Calculations on a Sc2Co3Al(10-10) slab (No. 194) (slab thickness = 8.7 Å) with r2SCAN (remark: doubtful) yield a work function φ of 3.5 eV.

With PBEsol, we obtain for BaLaAu4 (No. 191) a c33 of 63.41 GPa, a c44 of 15.25 GPa, a Poisson's ratio (Voigt–Reuss–Hill average) of 0.387, a longitudinal sound velocity vl (polycrystalline) of 2.698 km s⁻¹, a speed of sound (shear waves, polycrystal) of 1.157 km s⁻¹ and a Debye characteristic temperature from elastic data of 132.3 K.

Calculations on a SrCo2Sb2(101) slab (No. 139) (slab thickness = 4.0 Å) with r2SCAN yield a mean nearest-neighbour distance of 2.585 angstrom, a film thickness measured between the outermost atomic centers of 3.511 angstrom and a shortest nearest-neighbor distance of 2.476 angstrom.

Calculations on a TaNbCN(11-20) slab (No. 156) (slab thickness = 8.9 Å) with r2SCAN yield a work function φ of 4.3 eV.

Calculations on a MgZn2(001) slab (No. 15) (slab thickness = 12.1 Å) with PBEsol yield a calculated E_gap of 0.0 eV. Experiment gives bulk MgZn2 (phase not stated) a band gap of 0 eV (metallic, no gap).

With PBEsol, we obtain for the (100) surface of MgPbSe2 (C2/m) (4.0 Å film) a calculated E_gap of 2.1 eV.

With SG4, we obtain for the (110) surface of In2GeSTe2 (I4mm) (8.9 Å film) (remark: doubtful: the cell's symmetry or starting geometry may have kept it from a lower structure) a DOS within ~0.2 eV of EF of 0.373 states/eV per atom.

With r2SCAN+rVV10, we obtain for In7GaSe8 (No. 160) an enthalpy of formation of -0.7 eV/atom.

With PBEsol, we obtain for CuSnBiTe3 (P21/m) a K0 of 30 GPa.

Calculations on a NaSr3Sb2H(010) slab (No. 71) (slab thickness = 12.2 Å) with LDA yield a calculated E_gap of 0.2 eV.

With r2SCAN+D3(BJ), we obtain for a neutral Br vacancy in ScPoBr (Pmmn) (24-atom cell, from the pure elements) an energy of formation of 3.7 eV.

With HSE06, we obtain for YSc2Ti3Pt3 (No. 38) (remark: doubtful: it includes the strain energy of another functional's geometry) a mixing enthalpy with respect to P-62m ScTiPt and P-62m YTiPt of 5.074 meV per atom.

Calculations on the Zn_{Ga} defect (site 1 of 5) in Ga5AlP3As3 (No. 156) (substituted fraction x = 1/15) with HSE06 yield a calculated maximum gap around the Fermi energy of 1.444 eV and a calculated highest occupied to lowest unoccupied eigenvalue gap of 0.000 eV.

With r2SCAN+D3(BJ)-ATM, we obtain for a SrSiO3(010) slab (No. 33) (slab thickness = 22.5 Å) an E_vac − E_VBM of 5.7 eV.

Calculations on USiSe (No. 139) with rev-vdW-DF2+SOC yield a DOS within ~0.2 eV of EF of 1.384 states/eV per atom, a largest on-site spin moment of 1.083 μB and a maximum on-site orbital magnetic moment (absolute value) of 1.557 μB.

With r2SCAN+SOC, we obtain for CaMgAuIn (C2/m) an enthalpy of formation of -0.6 eV/atom.

With r2SCAN, we obtain for Ag2MnSnS4 (No. 82) a lattice parameter a of 5.822 angstrom and a length of lattice vector c of 11.14 angstrom.

With optPBE-vdW, we obtain for Pt2AgAuGa4 (No. 6) a DOS within ~0.4 eV of EF of 0.304 states/eV per atom and a mixing enthalpy with respect to Pmc21 PtAuGa2 and Pmc21 PtAgGa2 of -3.246 meV per atom.

Calculations on the (110) surface of Co4CuGa5 (P4/mmm) (8.0 Å film) with HSE06 (remark: doubtful) yield a work function φ of 4.5 eV.

Calculations on BaMg3 (No. 194) with PET-MAD-S 1.6 (machine-learned potential) yield an enthalpy of formation of 0.0 eV/atom.

With LDA, we obtain for a MgCdTe2(11-20) slab (No. 160) (slab thickness = 9.2 Å) a calculated E_gap of 1.9 eV.

Calculations on the Al_{Mo} defect in scheelite-type CaMoO4 (No. 88) (25% Al substitution) with EV93 yield a cell spin magnetic moment of 3 μB and a largest on-site spin moment of 0.553 μB.

Calculations on the Li_{Zn} defect in NbIrZn (No. 189) (substituted fraction x = 1/9) with LDA (remark: doubtful: it includes the strain energy of another functional's geometry) yield a substitution energy of 0.6 eV.

With HSE06, we obtain for a ZrCd(101) slab (No. 129) (slab thickness = 8.7 Å) a calculated E_gap of 0.0 eV.